{"formula": "NaMnSi2O6 pyroxene", "case": "(001) slab, 10.4 Å slab", "xc": "PBEsol+DMFT", "long-time d-shell moment in the paramagnet (maximum over sites) [μ_B]": 3.927, "largest instantaneous d-electron local moment [μ_B]": 4.007}
{"formula": "Ni2CuAg5Al2", "sg": "Pm, #6", "xc": "PBEsol+DMFT", "long-time d-shell moment in the paramagnet (maximum over sites) [μ_B]": 0.417, "largest instantaneous d-electron local moment [μ_B]": 1.012, "mass enhancement factor": 2.032}
{"formula": "RuPtO4", "sg": "P21/c, #14", "case": "neutral oxygen-site vacancy (next to 2 Pt and 1 Ru), supercell size: 24 atoms", "xc": "PBEsol+DMFT", "long-time d-shell moment in the paramagnet (maximum over sites) [μ_B]": 0.915, "largest instantaneous d-electron local moment [μ_B]": 1.798}
{"formula": "MnFe2Si", "sg": "Fm-3m", "case": "Re substituting for Mn, 1 in 8", "xc": "PBEsol+DMFT", "long-time d-shell moment in the paramagnet (maximum over sites) [μ_B]": 2.802, "largest instantaneous d-electron local moment [μ_B]": 3.114}
{"formula": "CoAu2AgIn", "sg": "P3m1, #156", "xc": "PBEsol+DMFT", "long-time d-shell moment in the paramagnet (maximum over sites) [μ_B]": 1.042, "largest instantaneous d-electron local moment [μ_B]": 1.627}
{"formula": "Cr2Pd9Sb", "sg": "P4/mmm, #123", "xc": "PBEsol+DMFT", "long-time d-shell moment in the paramagnet (maximum over sites) [μ_B]": 4.290, "largest instantaneous d-electron local moment [μ_B]": 4.385}
{"formula": "Ca4HfNb3N8", "sg": "R-3m, #166", "xc": "PBEsol+DMFT", "long-time d-shell moment in the paramagnet (maximum over sites) [μ_B]": 0.126, "largest instantaneous d-electron local moment [μ_B]": 1.550}
{"formula": "VRuCoNi", "sg": "Pmmm, #47", "case": "silver incorporated on the ruthenium sublattice, Ag doping level: 25%", "xc": "PBEsol+DMFT", "long-time d-shell moment in the paramagnet (maximum over sites) [μ_B]": 0.399, "largest instantaneous d-electron local moment [μ_B]": 1.886}
{"formula": "MoIr3O8", "sg": "R-3, #148", "xc": "PBEsol+DMFT", "long-time d-shell moment in the paramagnet (maximum over sites) [μ_B]": 0.507, "largest instantaneous d-electron local moment [μ_B]": 1.731}
{"formula": "BaRhBiO6", "sg": "P312, #149", "xc": "PBEsol+DMFT", "long-time d-shell moment in the paramagnet (maximum over sites) [μ_B]": 1.255, "largest instantaneous d-electron local moment [μ_B]": 1.819}
{"formula": "Nb4N3", "sg": "Fmmm", "xc": "PBEsol+DMFT", "long-time d-shell moment in the paramagnet (maximum over sites) [μ_B]": 0.078, "largest instantaneous d-electron local moment [μ_B]": 1.635, "mass enhancement factor": 1.097}
{"formula": "CrB-type manganese monoboride", "case": "lutetium incorporated on the manganese sublattice, Lu doping level: 12.5%", "xc": "PBEsol+DMFT", "long-time d-shell moment in the paramagnet (maximum over sites) [μ_B]": 1.551, "largest instantaneous d-electron local moment [μ_B]": 2.413}
{"formula": "Ca3LaTi4O12", "sg": "Pm, #6", "case": "hafnium incorporated on the titanium sublattice (site 2 of 2), 1/8 substitution", "xc": "PBEsol+DMFT", "long-time d-shell moment in the paramagnet (maximum over sites) [μ_B]": 0.144, "largest instantaneous d-electron local moment [μ_B]": 1.205}
{"formula": "TaVGe", "sg": "Imma, #74", "xc": "PBEsol+DMFT", "long-time d-shell moment in the paramagnet (maximum over sites) [μ_B]": 0.199, "largest instantaneous d-electron local moment [μ_B]": 1.839, "mass enhancement factor": 1.144}
{"formula": "MnPd4", "sg": "I4/m", "xc": "PBEsol+DMFT", "remark": "not the ground state", "long-time d-shell moment in the paramagnet (maximum over sites) [μ_B]": 4.100, "largest instantaneous d-electron local moment [μ_B]": 4.176}
{"formula": "CaZrMn4Si4", "sg": "P4/mmm", "case": "Sc substituting for Zr, 1 in 4", "xc": "PBEsol+DMFT", "long-time d-shell moment in the paramagnet (maximum over sites) [μ_B]": 2.129, "largest instantaneous d-electron local moment [μ_B]": 2.707}
{"formula": "K2LaRuO6", "sg": "Fm-3m, #225", "case": "neutral oxygen-site vacancy, supercell size: 30 atoms", "xc": "PBEsol+DMFT", "long-time d-shell moment in the paramagnet (maximum over sites) [μ_B]": 1.344, "largest instantaneous d-electron local moment [μ_B]": 2.013}
{"formula": "PdCuF6", "sg": "R-3, #148", "case": "nickel incorporated on the copper sublattice, 1/4 substitution", "xc": "PBEsol+DMFT", "long-time d-shell moment in the paramagnet (maximum over sites) [μ_B]": 1.884, "largest instantaneous d-electron local moment [μ_B]": 1.918}
{"formula": "magnesium chromite (MgCr2O4)", "sg": "Cmcm, #63", "case": "sulfur incorporated on the oxygen sublattice (next to 3 Cr and 2 Mg), 1/24 substitution", "xc": "PBEsol+DMFT", "remark": "not the ground state", "long-time d-shell moment in the paramagnet (maximum over sites) [μ_B]": 2.933, "largest instantaneous d-electron local moment [μ_B]": 3.095}
{"formula": "iron vanadate (FeVO4)", "sg": "I-4m2, #119", "case": "nitrogen incorporated on the oxygen sublattice, 1/16 substitution", "xc": "PBEsol+DMFT", "long-time d-shell moment in the paramagnet (maximum over sites) [μ_B]": 4.551, "largest instantaneous d-electron local moment [μ_B]": 4.596}
{"formula": "VMo2NbSe8", "sg": "P-6m2", "case": "Cl substituting for Se (site 4 of 4), 1 in 24", "xc": "PBEsol+DMFT", "long-time d-shell moment in the paramagnet (maximum over sites) [μ_B]": 0.635, "largest instantaneous d-electron local moment [μ_B]": 1.897}
{"formula": "Mo6GaSi", "sg": "Pm-3", "xc": "PBEsol+DMFT", "long-time d-shell moment in the paramagnet (maximum over sites) [μ_B]": 0.049, "largest instantaneous d-electron local moment [μ_B]": 1.747}
{"formula": "FeCo3Ga4", "sg": "P4/mmm", "case": "Al substituting for Ga (next to 4 Co and 4 Fe), 25% Al", "xc": "PBEsol+DMFT", "remark": "doubtful: the result may owe much to the strain of another method's geometry", "long-time d-shell moment in the paramagnet (maximum over sites) [μ_B]": 0.660, "largest instantaneous d-electron local moment [μ_B]": 1.796}
{"formula": "O1-NiO2", "sg": "P-3m1", "case": "Mg substituting for Ni, 1 in 9", "xc": "PBEsol+DMFT", "long-time d-shell moment in the paramagnet (maximum over sites) [μ_B]": 0.076, "largest instantaneous d-electron local moment [μ_B]": 1.225}
{"formula": "TiIr2In", "sg": "I4/mmm", "xc": "PBEsol+DMFT", "long-time d-shell moment in the paramagnet (maximum over sites) [μ_B]": 0.091, "largest instantaneous d-electron local moment [μ_B]": 1.513}
{"formula": "FeCo3Ni8", "sg": "P-31m", "case": "Au substituting for Ni (next to 3 Fe and 9 Ni), 1 in 24", "xc": "PBEsol+DMFT", "long-time d-shell moment in the paramagnet (maximum over sites) [μ_B]": 2.517, "largest instantaneous d-electron local moment [μ_B]": 2.745}
{"formula": "BaSnRhGe2", "sg": "Fmm2", "xc": "PBEsol+DMFT", "long-time d-shell moment in the paramagnet (maximum over sites) [μ_B]": 0.045, "largest instantaneous d-electron local moment [μ_B]": 1.135, "mass enhancement factor": 1.034}
{"formula": "ordered Hf0.5Zr0.5CoNiIn", "sg": "P-4m2, #115", "xc": "PBEsol+DMFT", "long-time d-shell moment in the paramagnet (maximum over sites) [μ_B]": 0.678, "largest instantaneous d-electron local moment [μ_B]": 1.515, "mass enhancement factor": 1.958}
{"formula": "WCo5Pt6", "sg": "Cmmm, #65", "case": "(010) slab, 5.7 Å slab", "xc": "PBEsol+DMFT", "long-time d-shell moment in the paramagnet (maximum over sites) [μ_B]": 1.838, "largest instantaneous d-electron local moment [μ_B]": 1.967}
{"formula": "Pt2Pd", "sg": "I4/mmm, #139", "case": "nickel incorporated on the platinum sublattice, 1/18 substitution", "xc": "PBEsol+DMFT", "long-time d-shell moment in the paramagnet (maximum over sites) [μ_B]": 0.592, "largest instantaneous d-electron local moment [μ_B]": 1.061}
{"formula": "A15 Nb3In", "xc": "PBEsol+DMFT", "long-time d-shell moment in the paramagnet (maximum over sites) [μ_B]": 0.200, "largest instantaneous d-electron local moment [μ_B]": 1.755, "mass enhancement factor": 1.153}
{"formula": "RhNi3", "sg": "P63/mmc, #194", "case": "(10-10) slab, 8.8 Å slab", "xc": "PBEsol+DMFT", "long-time d-shell moment in the paramagnet (maximum over sites) [μ_B]": 0.615, "largest instantaneous d-electron local moment [μ_B]": 1.257, "mass enhancement factor": 2.135}